Simulation summary

compound & symmetry & method & remark & theoretical Eg [eV] & expt. \\
\hline
KNbS2 & P6_3/mmc & HSE06 & - & 1.36 & - \\
inverse trirutile Mn2TeO6 & P4_2/mnm & HSE06 & - & 2.37 & - \\
Zr2AsSe & R3m & r2SCAN & - & 0.00 & - \\
As2Se3 & Pnma & HSE06+D3 & - & 1.18 & As2Se3 (amorphous): optical gap 1.7 eV (optical absorption edge) \\
wurtzite AlN & P63mc & HSE06 & - & 5.63 & band gap 6.0 eV (hexagonal) \\
karrooite (MgTi2O5) & Cmcm & HSE06 & - & 4.54 & band gap 3.4 eV (pseudobrookite) \\
CaTi3Bi4 & Fmmm & r2SCAN & - & 0.00 & - \\
Na2PtS2 & Cmc2_1 & HSE06+D3 & - & 2.30 & - \\
HoCuAs2 & P4/nmm & r2SCAN & 4f levels left out & 0.00 & - \\
In3AlBi4 & P-43m & HSE06 & - & 0.00 & - \\
Pd6HgTe2 & I-4m2 & r2SCAN+rVV10 & - & 0.00 & - \\
AlTi2O5 & C2/m & HSE06 & - & 0.00 & - \\